Computed values

GeNi₃Si₂Ti₃ (space group Imm2, No. 44), constrained to the Ti₃Pt₃GeSi₂ lattice
functional: r²SCAN
calculated lowest direct bandgap: 0.782 eV

AlHfN₃Nb (space group P3̄m1, No. 164), ordered, space group P3̄m1, 33% unlike pairs
functional: PET-OMAD-S (machine-learned potential)
polycrystalline transverse sound velocity: 3.981 km/s
Debye temperature from elastic wave velocities: 608.7 K